Mo(110)-(2×1)-O (θ = 1/2, 3-fold hollow sites), Si atom (bonded to H and 3 C) of intact adsorbed SiHMe3, adsorbate coverage of 0.89 per nm²
functional: r2SCAN ΔSCF on r2SCAN+rVV10 geometries
remark: not checked against measurements; at best metastable, as a reacted form is lower
core-level Si 2p3/2 binding-energy shift (relative to Si bonded to H and 3 C in gaseous SiHMe3, after adding the adsorbate-free surface's work function): -0.62 eV
initial-state part of the Si 2p3/2 shift (relative to Si bonded to H and 3 C in gaseous SiHMe3, after adding the adsorbate-free surface's work function): 1.77 eV
final-state (screening) part of the Si 2p3/2 shift (relative to Si bonded to H and 3 C in gaseous SiHMe3, after adding the adsorbate-free surface's work function): -2.39 eV

Zr₂TlC MAX phase, relaxed using the r2SCAN functional
functional: r2SCAN + spin-orbit coupling
G/A (ballistic) across (0001): 0.137 ×10¹⁵ S/m²
G/A (ballistic) across (101̄0): 0.420 ×10¹⁵ S/m²
G/A (ballistic) across (112̄0): 0.403 ×10¹⁵ S/m²
G/A (ballistic) across (101̄1): 0.414 ×10¹⁵ S/m²

4H-SiC, substitutional arsenic on the silicon site next to a vacant carbon site, 4H polytype, charge +2, spin 1/2, on the hexagonal site of C and the hexagonal site of Si, about C3v symmetry, nucleus: As with 3 C at 1.95 Å, part of the defect and with the most spin
functional: DD-PBE0 on HSE06 geometries
quadrupole coupling constant e²qQ/h of ⁷⁵As: -73.7 MHz
local spin population from Voronoi analysis: 0.218 electrons

HfO₂/SiO₂ on Si₀.₇₅Ge₀.₂₅(001) pseudomorphically strained to Si, model's 4 Si atoms bonded to three Ge and one Si in the Si0.75Ge0.25 in a stack
functional: PBEsol on HSE06 geometries
remark: atoms' shifts narrowly missed their lab check; one small model of the interface; the alloy is an ordered stand-in; the frozen core made Si's shifts 12% too large in test molecules
mean Si 2p chemical shift (initial state) from the average binding energy in the bulk-like Si₀.₇₅Ge₀.₂₅ region: -0.01 eV
initial-state Si 2p XPS shift (minimum, referenced to the average peak position inside the Si₀.₇₅Ge₀.₂₅): -0.03 eV
highest initial-state contribution to the Si 2p XPS shift from the mean line inside the Si₀.₇₅Ge₀.₂₅: 0.00 eV

an isolated pair of neutral Ne and Cu atoms, lowest electronic state found, relative to the separate atoms
functional: scalar-relativistic LDA
remark: not checked against measurements
interaction potential at an internuclear distance of 0.45 Å: 768.3 eV
interaction potential at an internuclear distance of 0.5 Å: 556.3 eV
interaction potential at an internuclear distance of 0.6 Å: 311.7 eV
interaction potential at an internuclear distance of 0.7 Å: 186.6 eV
interaction potential at an internuclear distance of 0.8 Å: 115.2 eV
interaction potential at an internuclear distance of 0.9 Å: 70.04 eV

homogeneous gas reaction RuOF₄ + CH₃OH → Ru(CH₃O)(OH)F₄ (addition route)
functional: PBE0-D3(BJ)//ωB97X-D3(BJ)
remark: not checked against measurements; spin-contaminated
298 K activation enthalpy for the triplet channel measured from the separated-reactant asymptote: 69.0 kJ mol⁻¹

diamond cubic Si in Fd-3m, Au on Si's site next to B on Si's site, charge 0, spin 1, about C1 symmetry, nucleus: B with 3 Si at 2.05 to 2.06 Å and 1 Au at 2.27 Å, part of the defect and with the most spin
functional: PBEsol on HSE06 geometries
remark: the ground state is unsure
isotropic ¹¹B hyperfine coupling constant: 7.30 MHz
axial part b of the boron-11 hyperfine tensor (where A∥ = a + 2b): 6.20 MHz
¹¹B quadrupolar coupling constant C_Q: 0.73 MHz
local spin population from Voronoi analysis: 0.245 electrons

adlayer of NiCp on Ni/Si-terminated NiSi(111), A = 1.54 nm²
functional: rev-vdW-DF2
WF at 2.6 per nm²: 4.06 eV
Δq_Bader per adsorbate (mean, negative for electron gain) at 2.6 nm⁻²: -0.33 e
WF at 3.2 per nm²: 3.91 eV
Δq_Bader per adsorbate (mean, negative for electron gain) at 3.2 nm⁻²: -0.42 e
WF at 3.9 per nm²: 3.85 eV
Δq_Bader per adsorbate (mean, negative for electron gain) at 3.9 nm⁻²: -0.42 e

La-substituted polar orthorhombic ZrO₂ with La on 12.5% of cation sites and 3.12% of the O sites vacant to compensate it, σ = 0, Zr₂₈La₄O₆₂ SQS (one configuration), monodomain, direction 1 = longest axis, direction 3 = +P defined from the fluorite structure
functional: DFT-LDA
remark: not checked against measurements; the polar phase is strongly distorted
e31: 1.81 C m⁻²
e32: -0.27 C m⁻²
e15: 0.34 C m⁻²
e24: 1.11 C m⁻²

aqueous complexation of [Co(H₂O)₆]³⁺ with the dianion C₃H₂O₄²⁻ yielding [Co(C₃H₂O₄)(H₂O)₄]⁺ plus 2 H₂O, ligand, in any protonation state: malonate
functional: LC-ωPBE-D3(BJ)/SMD//B3LYP-D4 with no outer waters
remark: the same calculation in ωB97M-V/SMD missed its lab check; the method's mean absolute error on like measurements is 8.8 log units
log K for binding at 25 °C: 31.5

WC in P-6m2, free-standing 0.51 nm thick (10-10) film, 4 atomic layers, unlike faces with the top one C-terminated, 300 K, current along [1-210]
functional: r2SCAN meta-GGA
remark: not checked against measurements; magnetic here, unlike the bulk, perhaps spuriously; functionals differ widely on its moments
ballistic conductance normalised to width: 8.45 G₀/nm
ballistic electrical conductance divided by cross-section area: 1.30 ×10¹⁵ S/m²
ballistic G/A as a fraction of the bulk value: 4.90
conductivity ratio σ/σ_bulk assuming equal, constant relaxation times: 5.00
percentage of ballistic conductance carried by majority-spin electrons: 51 %

Ti(CH₃CH(CH₂)CH₃)I3 on the Al termination of Al₃Ti(110)
functional: rev-vdW-DF2
net Bader charge of the adsorbate: -1.52 e
Δφ on adsorption at 1.4 nm² per adsorbate: 0.02 eV
highest unscaled harmonic adsorbate frequency ω_max: 2997 cm^-1

dissociation of RuI₂ into RuI and I in the gas phase
functional: B2GP-PLYP-D3(BJ)//ωB97X-D3(BJ)
remark: not checked against measurements; includes a large, rough spin-orbit shift
ΔE_diss(0 K): 2.72 eV

reaction Ni(tmeda)* → Ni* + tmeda* on Ni(111), tmeda: tetramethylethylenediamine
functional: rev-vdW-DF2
remark: this method missed its lab check; DFT didn't follow the whole path
forward activation barrier from the adsorbed reactant: 1.61 eV

gas-phase dissociative ionization e⁻ + BCl2(OMe) → BCl2 + OCH3⁺ (rearranged) + 2 e⁻
functional: ωB97M-V//ωB97X-D3(BJ)
remark: not checked against measurements
thermodynamic threshold (T = 0 K): 13.03 eV

the gas-phase silylation GeCl4 + SiHCl3 → GeCl3SiCl3 + HCl
functional: r2SCAN-D4//ωB97X-D3(BJ)
remark: not checked against measurements
298 K reaction enthalpy: 45.3 kJ mol⁻¹

P42/nmc-phase HfO₂ whose cation sites are 6.25% La and whose O sites are 1.56% vacant, the vacancies compensating the dopant, in-plane cell vectors of the polar phase's (001) plane scaled by -2% biaxial strain, own orientation of lowest energy, one special quasi-random Hf₃₀La₂O₆₃ cell
functional: DFT (PBEsol)
remark: the same calculation in r2SCAN+rVV10 missed its lab check; the tetragonal cell is distorted, and is tetragonal only on average
mean static dielectric constant at fixed strain: 31.4
out-of-plane static dielectric constant at fixed strain, with the fourfold axis along the film normal: 23.9
smallest principal component of the clamped static dielectric tensor: 23.9
intermediate principal component of the static permittivity tensor (clamped): 30.1
largest principal static dielectric constant at fixed strain: 40.2

gaseous OCH2CF3, name: 2,2,2-trifluoroethoxyl radical
functional: binary-encounter-Bethe (BEB) theory on Hartree-Fock orbitals with an ωB97M-V threshold
remark: not checked against measurements
k_iz (Maxwellian, T_e = 2 eV): 2.2e-17 m³/s
k_iz (Maxwellian, T_e = 3 eV): 3e-16 m³/s
k_iz (Maxwellian, T_e = 5 eV): 3.3e-15 m³/s
k_iz (Maxwellian, T_e = 10 eV): 2.8e-14 m³/s

dried amorphous SiO2, with strained, exposed Si and 1.4 free OH per nm², C atom (bonded to 3 H and N; one of 2 alike) of intact adsorbed SiMe3(NMe2), coverage 0.69 per nm²
functional: r2SCAN on r2SCAN+rVV10 geometries
remark: one small patch, and a learned potential made the glass; the surface is metastable, as it has a lower form
Bader atomic charge q(C) in the electronic ground state: 0.33 e
QTAIM charge of C in the presence of the core hole, including the hole's charge: -0.78 e
adsorbate Bader electron gain in the core-hole state (overstates charge transfer): 0.10
initial-state C 1s CLS range over like atoms (max − min): 0.16 eV

single interstitial Zn atom in a-Ti₃₇Al₂₇C₃₆, relaxed from the largest voids, site-averaged
functional: r2SCAN meta-GGA
remark: a learned potential made the glass
μ(Zn) at the equilibrium site: 0.0 Bohr magnetons
nearest-neighbour distance from Zn at its equilibrium position: 2.20 Å

the aqueous equilibrium [SiF3(OH)2]⁻ + H2O ⇌ [SiF3(OH)3]²⁻ + H⁺
functional: ωB97M-V/SMD//B3LYP-D4 with no outer waters and a literature proton hydration energy
remark: this method missed its lab check; the method's mean absolute error on like measurements is 4.1 log units
acid dissociation exponent at 25 °C: 19.6
standard Gibbs free energy change for the reaction at 25 °C: 112.1 kJ mol⁻¹

OH-terminated amorphous Al₂O₃ (7.2 OH nm⁻²), Al atom (bonded to H and 2 C, and to O of the surface) of intact adsorbed AlHMe2, adsorbate coverage of 0.90 per nm²
functional: PBEsol ΔSCF on r2SCAN+rVV10 geometries
remark: not checked against measurements; one small patch, and a learned potential made the glass; the surface is metastable, as it has a lower form; a bond of the surface opens
core-level Al 2p3/2 binding-energy shift (relative to Al bonded to H and 2 C in gaseous AlHMe2): -2.21 eV

zinc-blende InP, substitutional hydrogen on the phosphorus site, 1×10²⁰ cm⁻³ neutral defects, hydrogen relaxed off-site into a vacancy–interstitial-like configuration
functional: HSE06 (partly with r2SCAN force constants) + T-matrix and Boltzmann transport
remark: the same calculation in r2SCAN missed its lab check
κ_L (300 K, defect mass perturbation only): 63.6 W/(m·K)
κ_lat at room temperature with the defect modeled as a pure force-constant perturbation: 18.0 W/(m·K)

2H-WSe₂ in P6₃/mmc, titanium interstitial defect
functional: r2SCAN+rVV10 with HSE06 band edges
remark: a lower state may be missing; such peaks were too low in GaN
E_em (radiative h⁺ capture, initial charge +1): 0.85 eV